Lu2ZnNi2 (Immm), -4.5% axial strain in the [100] direction by HISS => volume 17.3 Å³ per atom